Simulation summary

We ran rigid-ion Morse (force field) on MgZn3O4 (P3m1) (+2% uniaxial strain along [0001], other dimensions held) and found that its E_strain is 2.429 meV/atom and its axial stress under uniaxial loading (tensile positive) is 3.337 GPa. We ran PET-OMat-S (machine-learned potential) on rhodochrosite (manganese carbonate) (No. 167) (-2% biaxial strain in the (0001) plane) and found that its E_strain is 5.912 meV/atom and its ⟨σ_∥⟩ (tension positive) is -4.196 GPa. When cubic STO (No. 221) (+0.8% uniaxial strain along [110]) is calculated with r²SCAN+rVV10, the E_strain is 0.648 meV/atom and the axial stress under uniaxial loading (tensile positive) is 2.418 GPa. We ran PET-OMat-S (machine-learned potential) on rutile TiO2 (P42/mnm) (+0.5% biaxial strain in the (001) plane) and found that its E_strain is 0.554 meV/atom and its ⟨σ_∥⟩ (tension positive) is 1.652 GPa. When ilmenite-type magnesium metagermanate (-0.75% uniaxial strain along [11-20]) is calculated with rigid-ion Morse (force field), the E_strain is 0.529 meV/atom and the axial stress under uniaxial loading (tensile positive) is -2.263 GPa. We ran LDA on ZrO2 (P42/nmc) (+2.4% uniaxial strain along [110]) and found that its E_strain is 8.810 meV/atom and its axial stress under uniaxial loading (tensile positive) is 10.86 GPa. When trigonal Hf2Si3C5 (No. 156) (+3% biaxial strain in the (11-20) plane) is calculated with GGA-PBEsol, the E_strain is 27.31 meV/atom and the ⟨σ_∥⟩ (tension positive) is 11.50 GPa. When hexagonal ordered Si0.5Ge0.5 (No. 194) (+2.4% uniaxial strain along [11-20], other dimensions held) is calculated with PET-OMat-S (machine-learned potential), the E_strain is 5.442 meV/atom and the axial stress under uniaxial loading (tensile positive) is 3.258 GPa. When beta-cristobalite silica (No. 227) (+1.2% uniaxial strain along [111]) is calculated with PET-OMAD-S+D3(BJ) (machine-learned potential), the E_strain is 1.512 meV/atom and the axial stress under uniaxial loading (tensile positive) is 2.374 GPa. We ran rVV10 on TiS2 (P63/mmc) (-1.5% uniaxial strain along [0001]) and found that its E_strain is 0.762 meV/atom and its axial stress under uniaxial loading (tensile positive) is -0.728 GPa. We ran PET-OMAD-S (machine-learned potential) on alpha-WB (I41/amd) (-1.5% uniaxial strain along [001]) and found that its E_strain is 2.883 meV/atom and its axial stress under uniaxial loading (tensile positive) is -6.152 GPa. When monoclinic CdZnMg4O6 (No. 6) (+1% biaxial strain in the (001) plane) is calculated with GGA-PBEsol, the E_strain is 2.041 meV/atom and the ⟨σ_∥⟩ (tension positive) is 3.216 GPa. We ran GGA-PBEsol on rhombohedral MoHfLi2O6 (No. 146) (-1.6% biaxial strain in the (0001) plane) and found that its E_strain is 5.798 meV/atom and its ⟨σ_∥⟩ (tension positive) is -5.099 GPa. We ran PET-MAD-S 1.6 (machine-learned potential) on monoclinic Si6Ge3CSn2 (No. 8) (-2.25% biaxial strain in the (001) plane) and found that its E_strain is 10.83 meV/atom and its ⟨σ_∥⟩ (tension positive) is -3.674 GPa. When Rb4PtPdC4 (P-3m1) (-3% biaxial strain in the (0001) plane) is calculated with PET-MAD-S 1.6 (machine-learned potential), the E_strain is 10.57 meV/atom and the ⟨σ_∥⟩ (tension positive) is -2.346 GPa. When orthorhombic Ti3SrBa2O9 (No. 38) (+0.8% biaxial strain in the (001) plane) is calculated with GGA-PBEsol, the E_strain is 1.557 meV/atom and the ⟨σ_∥⟩ (tension positive) is 2.785 GPa. When orthorhombic CoMoSi (No. 38) (+1.5% uniaxial strain along [001]) is calculated with PET-OMAD-S (machine-learned potential), the E_strain is 3.023 meV/atom and the axial stress under uniaxial loading (tensile positive) is 5.246 GPa. We ran PBE+D3 on orthorhombic BiSbO4 (bismuth antimonate) (No. 65) (+0.8% uniaxial strain along [001]) and found that its E_strain is 0.595 meV/atom and its axial stress under uniaxial loading (tensile positive) is 1.589 GPa. We ran PET-OMat-S (machine-learned potential) on orthorhombic GaIn2As3 (No. 44) (+6.75% shear strain between [001] and [100]) and found that its E_strain is 14.55 meV/atom and its shear component of the stress tensor is 2.510 GPa. We ran MACE-MPA-0 (machine-learned potential) on trigonal NiCoRuSi6 (No. 156) (+3% biaxial strain in the (0001) plane, other dimensions held) and found that its E_strain is 24.14 meV/atom and its ⟨σ_∥⟩ (tension positive) is 8.640 GPa. When trigonal Cd3HgS2Se2 (No. 156) (-1% biaxial strain in the (0001) plane) is calculated with GGA-PBEsol, the E_strain is 1.744 meV/atom and the ⟨σ_∥⟩ (tension positive) is -0.919 GPa. When monoclinic In2Mg5 (No. 12) (+3% biaxial strain in the (100) plane, other dimensions held) is calculated with PET-MAD-S 1.6 (machine-learned potential) (remark: doubtful), the E_strain is 12.55 meV/atom and the ⟨σ_∥⟩ (tension positive) is 2.734 GPa. We ran GGA-PBEsol on tetragonal AlInSc2N4 (No. 123) (-0.5% uniaxial strain along [001]) and found that its E_strain is 0.271 meV/atom and its axial stress under uniaxial loading (tensile positive) is -1.417 GPa. When cubic potassium niobate (-2.4% uniaxial strain along [111], other dimensions held) is calculated with GGA-PBE, the E_strain is 7.520 meV/atom and the axial stress under uniaxial loading (tensile positive) is -7.613 GPa.